Task: estimate the mBEEF result for Hf substituting for V in VNbO4 [Pmma] (1 in 4) (remark: doubtful: it includes the strain energy of another functional's geometry).
Answer: substitution energy -2.43 eV

Task: estimate the r2SCAN+rVV10 result for InAl4As2Sb3 [R3m].
Answer: E_form -0.31 eV atom⁻¹

Q: What does DFT (PBEsol) give for the (11-20) surface plane of hexagonal CrIr [No. 187] (slab thickness = 12.0 Å)?
A: The calculated VBM–CBM gap is 0.00 eV.

Q: What does MS-PBEl give for Pd substituting for Rh in Mg3TiRh4 [P4/mmm] (1 in 16) (remark: doubtful: it includes the strain energy of another functional's geometry)?
A: The substitution energy is -0.37 eV.

Q: What does DFT (PBEsol) give for a neutral N interstitial in BaLaNO [Pmc21] (32-atom cell)?
A: The total spin moment ms of the cell is 1 μB and the maximum atom-resolved spin moment is 0.164 μB.

Q: What does rMS-RPBEl give for Mg substituting for Sn in Cu3Sn [P63/mmc] (1 in 6)?
A: The N(E) within ~0.4 eV of EF is 0.288 states/eV per atom.

Task: estimate the HSE06 hybrid DFT result for the (110) surface of ScAu2Zn [Fm-3m] (9.2 Å film) (remark: doubtful).
Answer: N(E) within ~0.2 eV of EF 0.432 states/eV per atom

Task: estimate the DFT (PBEsol) result for iridium substituting for indium in rh-In2O3 (1 out of 12) (remark: doubtful).
Answer: total spin moment ms of the cell 0.125 μB and maximum atom-resolved spin moment 0.072 μB

Task: estimate the TASK result for the (001) surface of KAl2NbO6 [C2/c] (11.3 Å film).
Answer: E_vac − E_VBM 5.79 eV

Q: What does HSE06 hybrid DFT give for cubic O8Pd5 [No. 216]?
A: The calculated VBM–CBM gap is 0.76 eV.

Task: estimate the DFT (PBEsol) result for molybdenum substituting for platinum (site 3 of 3) in tetragonal PtS [No. 84] (1 out of 16).
Answer: total spin moment ms of the cell 3.926 μB and maximum atom-resolved spin moment 2.145 μB

Task: estimate the DFT-LDA result for the (110) surface plane of cubic Co2SiTi [No. 225] (slab thickness = 8.0 Å).
Answer: calculated VBM–CBM gap 0.00 eV

Task: estimate the HSE12 result for the (101) surface of EuZnSbF [P4/nmm] (7.7 Å film).
Answer: calculated VBM–CBM gap 1.37 eV

Q: What does DFT (PBEsol) give for tetragonal CuHf2In [No. 139]?
A: The cell volume per atom is 18.4 Å^3/atom.

Q: What does DFT (PBEsol) give for the (100) surface plane of tetragonal LaPt2TiZn [No. 119] (slab thickness = 4.0 Å)?
A: The N(E) within ~0.2 eV of EF is 1.138 states/eV per atom.

Task: estimate the SOGGA11-X result for a neutral Si-on-Zn antisite in Zn2GeSi2O8 [C2/m] (39-atom cell).
Answer: calculated gap between the highest occupied and lowest unoccupied levels 4.022 eV